{"compound": "H2S/β-Si3N4(0001) with 6.0 OH and 6.0 NH per nm²", "system": "undissociated, 0.67 molecules/nm²", "method": "HSE06-D3//r2SCAN+rVV10", "remark": "not checked against measurements; the surface is metastable, as it has a lower form", "electronic adsorption energy ΔE_ads, exothermic negative [eV]": -0.37}